We ran rev-vdW-DF2//r2SCAN+rVV10 on the reaction O-H* + BCl3 + NH3 → O-BCl2* + NH3·HCl (first ligand exchange) on OH-terminated α-cristobalite SiO2(101) with 4.9 OH nm⁻² as single silanols (in-plane supercell area of 1.63 nm²) (remark: not checked against measurements) and found that its coadsorption energy of the two molecules before reaction (negative when bound) is -1.33 eV and its pre-desorption reaction energy E_rxn (vs. separated reactants) is -2.18 eV.